gas-phase dissociative electron attachment e⁻ + SnF4(OMe2) → SnF3(OMe2) + F⁻; B2GP-PLYP-D3(BJ)//ωB97X-D3(BJ) (remark: not checked against measurements); thermodynamic threshold energy at 0 K 1.38 eV
Sb replacing one Rh atom at a depth of 0.5 Å in Si-terminated RhSi(011) (MnP structure), antimony atom shifts off its nominal site on relaxing, crystal axes b < a < c; RPBE on rescaled rev-vdW-DF2 geometries (remark: the same calculation in rev-vdW-DF2 missed its lab check on pure metals; metastable, as the impurity lies lower away from the site); substitution energy of Sb for Rh (Sb referenced to gas-phase SbH₃ minus 3/2 H₂, Rh to solid Rh) 0.47 eV
SiI₄(ads) on TiN(111) with NH termination, one NH on every next nitrogen lattice site, associative (non-dissociative) adsorption at 1.08 nm⁻²; r2SCAN+rVV10 (remark: an idealized termination); surface distortion energy 0.02 eV; distortion energy of the adsorbate, E_dist,ads 0.14 eV; interaction energy of the deformed adsorbate and surface -0.94 eV; non-local van der Waals contribution to the adsorption energy -0.48 eV; change in zero-point energy upon adsorption -0.01 eV; highest harmonic ν̃ of the adsorbate 377 1/cm
amorphous HfO₂ film surface with an areal OH density of 6.7/nm², tricarbonyl(trimethylenemethane)ruthenium adsorbed on a full inhibitor layer of trimethoxy(propyl)silane (bound by Si(nPr)(OMe)3 + H* → SiC5H13O2* + CH4O; 2.5 per nm²), surface cell area 1.19 nm²; HSE06-D3(BJ)//r2SCAN+rVV10 (remark: not checked against measurements; one patch of a glass that a learned potential made); adsorption energy of the intact molecule, negative when bound -0.51 eV
normal Hf-O bond near the interface of a-HfO₂ on a-InGa₃Zn₂O₈, 1.6 Å into the amorphous HfO2 from interface 2, total charge 0, reaction: Hf-O + H2 → Hf-H + H-O; HSE06 (remark: one path at one site in one model; not checked against measurements); forward energy barrier 0.85 eV; reverse energy barrier 0.35 eV; E_FS − E_IS 0.50 eV
gas-phase reaction NHCl2 → NCl2 + H; PBE0-D3(BJ) (remark: not checked against measurements); bond dissociation enthalpy, ΔH_298 316.0 kJ mol⁻¹; reaction entropy at a temperature of 298 K and a pressure of 1 bar 111 J/(mol K)
aqueous cleavage of the Si-H bond of Si(OSiH3)(SiH3)2-H (a cluster model of silicon's native oxide) by F⁻, 3 additional explicit H₂O, etchant at 1 mol L⁻¹, associative reaction path; ωB97M-V/SMD//B3LYP-D4 (remark: this method missed its lab check); free energy of the pre-reaction complex with respect to the isolated reactants at 25 °C 18.7 kJ mol⁻¹; G(adduct intermediate) − G(separated reactants) at 25 °C 25.8 kJ mol⁻¹; free energy of the Si–H cleavage/H-transfer transition state TS2 at 25 °C relative to the reactants at infinite separation 88.5 kJ mol⁻¹; ΔG of the product complex vs. separated reactants (25 °C) -48.4 kJ mol⁻¹
amorphous In-Ga-Zn oxide (In:Ga:Zn = 1:3:6), Zn atom (neighbours O at 1.97, 2.00, 2.03 and 2.08 Å; nearest metal Ga at 3.02 Å; 4.73 Å from the defect) at an O vacancy (charge +1; the missing O was bonded to 1 Ga and 3 Zn; nearest metals Zn at 1.7 Å, Zn at 1.9 Å, Zn at 2.2 Å, Zn at 2.9 Å and Ga at 2.9 Å); r2SCAN (remark: a learned potential made the glass; this form is never the stable one in HSE06); s-orbital spin population in the atom's PAW sphere 0.002 electrons; l = 1 projected spin population in the atom's PAW augmentation sphere 0.001 electrons; d component of the site-projected spin magnetisation (PAW sphere) 0.001 electrons
clean tungsten (110) surface, reaction SiHMe3 → SiMe3* + H* (dissociative adsorption), 1.13 nm² supercell; RPBE//r2SCAN+rVV10 (remark: not checked against measurements); energy of reaction, from isolated reactants to product -0.69 eV
amorphous SiO₂ network averaging 1/6 OH group per Si atom (model stoichiometry Si₃₆O₇₅H₆), reaction Si-O + HCl → Si-Cl + H-O of one molecule with one Si-O bond, single typical site, bond length 1.64 Å, target Si coordination: 4 O, leaving O coordination: 2 Si, bond angle at O: 132°, molecule alongside but not yet reacted; r2SCAN+rVV10 (remark: the glass is a bond-switching model); interatomic distance from the attacked Si center to the leaving-group O 1.62 angstrom; internuclear distance r between the attacked silicon and the chlorine of the attacking molecule 4.90 angstrom; distance between the Cl of the molecule and the transferred H 1.29 angstrom; distance between the leaving-group oxygen and the transferring hydrogen 6.55 angstrom
GaN (gallium nitride) (P6₃mc), hexagonal wurtzite, compressive loading parallel to [0001], cell otherwise free to deform; r2SCAN; (V − V_0)/V_0 at 12% strain in compression -5.9 %; (V − V_0)/V_0 at 12.8% strain in compression -6.1 %; (V − V_0)/V_0 at 14% strain in compression -6.5 %; (V − V_0)/V_0 at 16% strain in compression -6.6 %
amorphous In-Ga-Zn oxide (In:Ga:Zn = 2:1:2), O atom (neighbours Zn at 1.96 Å (which has 4 O), In at 2.08 Å (5 O), In at 2.09 Å (6 O); 3.01 Å from the defect) at an O vacancy (charge 0; the missing O was bonded to 1 In and 2 Ga; nearest metals Ga at 1.6 Å, Ga at 1.6 Å, In at 2.7 Å, Ga at 3.2 Å and Zn at 3.3 Å); r2SCAN (remark: such values missed their lab check; a learned potential made the glass); ¹⁷O quadrupole coupling constant (C_Q) 4.99 MHz; quadrupole asymmetry parameter η 0.35
TS for the abstraction SiH₂Cl₂ + CF₃ → SiHCl₂ + CHF₃ in the gas phase, on the S = 1/2 spin surface; ωB97X-D3(BJ); Si-H distance (breaking bond) 1.61 angstrom; Si–H Mayer BO (bond being broken) 0.67; length of the forming C–H bond 1.56 angstrom; C–H Mayer bond order (forming bond) 0.31
gas-phase dissociation Mo(SiH3)F5⁺ (rearranged) → Mo(SiH3)F4⁺ (rearranged) + F; ωB97M-V//ωB97X-D3(BJ) (remark: not checked against measurements); energy of dissociation at 0 K 4.16 eV
gas-phase reaction PH2(tBu) → PH3 + Me2C=CH2; CCSD(T)//PBE0-D3(BJ) (remark: not checked against measurements); ΔrH(298 K) 83.3 kJ mol⁻¹
decomposition of adsorbed CH₂C(O)O to adsorbed CH₂ and adsorbed CO₂ on the Ni(111) surface; optB88-vdW//rev-vdW-DF2 (remark: the same calculation in rev-vdW-DF2 missed its lab check); E_TS − E_IS, with the adsorbed reactant as initial state 0.72 eV
beta-gallium oxide (C2/m), substitutional arsenic impurity at the oxygen site, three-coordinate oxygen site adjoining two Ga-centered tetrahedra, defect charge +1; r2SCAN + T-matrix (remark: not checked against measurements; the defect's scattering is probably a little low; a weak resonance can come from the cell's size); frequency of resonant phonon scattering 2.0 THz
gaseous TiCp(NH2)3⁻, doublet, anion of: triamido(cyclopentadienyl)titanium; ωB97X-D3(BJ); largest N–Ti–N bond angle 109 degrees
amorphous SiO₂ surface model (OH coverage = 4.1 nm⁻²), gain peak (mostly the antisymmetric Si-O stretch of O bonded to two Si) in the infrared difference spectrum (after less before, reacting groups only, field normal to the surface, 20 cm-1 line width) of the step O-H* + SiH2I2 → O-SiH2I* + HI, 1.5 nm² surface cell; r2SCAN+rVV10 (remark: such values missed their lab check in r2SCAN+rVV10; one small patch, and a learned potential made the glass; the product may have lower forms); harmonic frequency 1141 1/cm
2H-WS₂ (space group P63/mmc) with Nb replacing 4.17% of the W atoms (7.7×10²⁰ cm⁻³), bulk layered compound, periodic impurities in the neutral charge state, lattice vectors from r2SCAN+rVV10 before doping, SOC off; HSE06 on r2SCAN+rVV10 geometries (remark: not checked against measurements); Fermi level penetration into the valence band (rigid bands of the pure host, same hole density) 0.454 eV; density of states at E_F with the host bands unperturbed and E_F shifted to give the same hole concentration 2.9e+21 per eV per cm³
strontium ruthenium phosphide SrRu₂P₂ (I4/mmm), DFT-r2SCAN optimised crystal structure; PBEsol + Boltzmann transport with a constant mean free path (remark: not checked against measurements); transverse orbital magnetoresistance ratio averaged over three axes for field times mean free path of 100 T nm 0.36 %; transverse orbital magnetoresistance ratio averaged over three axes for field times mean free path of 1000 T nm 16 %; orbital LMR at B × MFP = 100 T nm (mean of three axes) 0.058 %; orbital LMR at B × MFP = 1000 T nm (mean of three axes) 1.7 %
HI on Si-terminated TaSi₂(101̄2); r2SCAN+rVV10//rev-vdW-DF2 (remark: the same calculation in rev-vdW-DF2 missed its lab check on binding energies); free energy of adsorption with harmonic vibrational contributions at 200 °C and 10 Pa 0.71 eV; free energy of adsorption with harmonic vibrational contributions at 300 °C and 10 Pa 0.93 eV; free energy of adsorption with harmonic vibrational contributions at 400 °C and 10 Pa 1.14 eV
the aqueous cleavage of the Ti-O bond of Ti(OH)3-OTi(OH)3 (a cluster model of TiO2) by HCl, 3 further explicit waters, etchant at 1 mol/L, its parts already together, a path on which the metal first binds the new group; ωB97M-V/C-PCM//B3LYP-D4 (remark: this method missed its lab check; includes the metal's uptake of water; the metal may hold too few waters; forms with a further bridge, which can be much lower, were left out); ΔG of the product complex vs. separated reactants (25 °C) 26.1 kJ mol⁻¹
gas-phase dissociative electron attachment e⁻ + GeMeI → GeMe + I⁻; PBE0-D3(BJ)//ωB97X-D3(BJ) (remark: not checked against measurements); thermodynamic threshold energy at 0 K -0.02 eV
H_i near the interface of Si₀.₇₅Ge₀.₂₅ pseudomorphically grown on Si(001), z = 4.1 Å into Si₀.₇₅Ge₀.₂₅ from interface 1, at charge +1 1 Ge and 1 Si neighbours, at charge -1 1 Si neighbours; HISS (remark: one site in one model; a metastable level in HSE06; the same calculation in HSE06 missed its lab check); +1/0 trap level above the Si₀.₇₅Ge₀.₂₅ valence band edge 0.90 eV; 0/-1 trap level above the Si₀.₇₅Ge₀.₂₅ valence band edge 0.52 eV
NH₂/NH-terminated a-Si₃N₄ (4.3 NH₂ nm⁻², 4.3 NH nm⁻²), etch step (*N)2SiF2 + HF(g) → (*N)SiF3 + *NH (HF breaking the Si-N back bond; once the site has reacted with 1 HF), cleavage of the 1.73 Å bond of the Si initially coordinated by F at 1.59 and 1.61 Å and N at 1.73 and 1.75 Å, cell area 1.16 nm²; r2SCAN+rVV10 (remark: its edge-sharing tetrahedra may be unusually reactive; one patch of a glass that a learned potential made; one site of one small amorphous model; the surface is metastable, as it has a lower form); theoretical HOMO–LUMO gap of the thin slab with the reaction products adsorbed, including surface states 4.04 eV
Si₀.₅Ge₀.₅(100)-(2×1), one Cl on each dimer atom, with 6.5 Cl nm⁻² subsequently substituted by F, removal of one surface atom as GeF4(g), 1.23 nm² supercell; rev-vdW-DF2//r2SCAN+rVV10 (remark: not checked against measurements; a rebuilt layer, which a real surface needn't reach; an upper bound; one random arrangement of the alloy); removal energy of the most easily removed site found, with surface species providing any ligands 5.83 eV
removal of OH from gaseous TaF(OH) to leave TaF; r2SCAN-D4//ωB97X-D3(BJ) (remark: not checked against measurements; a ground state's spin is unsure); bond dissociation energy at 0 K 5.81 eV
amorphous In-Ga-Zn oxide (In:Ga:Zn = 4:2:3), O atom (bonded to 1 In and 2 Ga at 1.84 to 2.33 Å), defect-free, quenched sample 1; r2SCAN with semicore states (remark: such values missed their lab check; a learned potential made the glass); ¹⁷O quadrupole coupling constant (C_Q) 5.57 MHz
gas-phase reaction Pt(iPr-amd)2 → Pt(iPr-amd) + iPr-amd, iPr-amd: N,N'-diisopropylacetamidinato; a collision-limit estimate on PBE0-D3(BJ) (remark: not checked against measurements); common logarithm of an upper bound on the high-pressure-limit rate constant in s⁻¹ at 200 °C -26.2; common logarithm of an upper bound on the high-pressure-limit rate constant in s⁻¹ at 300 °C -17.7; common logarithm of an upper bound on the high-pressure-limit rate constant in s⁻¹ at 400 °C -11.8
amorphous InGaZnO4, In atom (bonded to 6 O; 3.66 Å from the defect) at interstitial H (charge -1; as H on metal; nearest metals Zn at 1.8 Å, In at 1.8 Å, In at 2.6 Å, In at 3.2 Å and Ga at 3.3 Å); r2SCAN (remark: such values missed their lab check, which had only other elements; a learned potential made the glass; usually not the lowest form at this charge; includes a lasting rearrangement of the glass); ¹¹⁵In quadrupole coupling C_Q (eQV_zz/h) -319 MHz; quadrupole asymmetry parameter η 0.54
NbAs (niobium arsenide) (I4₁md), freestanding 1.18-nm-thick (001)-oriented thin film, asymmetric slab of 8 atomic layers, ordered Cl adlayer (8.3 atoms/nm²) on the Nb-terminated top surface; r2SCAN (remark: this method missed its lab check on elements' work functions); WF (avg. of top and bottom faces) 5.34 eV